Simulation summary

With DFT-r2SCAN, we obtain for interstitial F in Os (P63/mmc) (under 1 bar of F2, if no compound forms) (remark: not checked against measurements) a base-10 logarithm of the solid solubility of fluorine at 100 °C in atoms per matrix atom of -71.7, a base-10 logarithm of the solid solubility of fluorine at 400 °C in atoms per matrix atom of -41.8 and a base-10 logarithm of the solid solubility of fluorine at 800 °C in atoms per matrix atom of -27.9.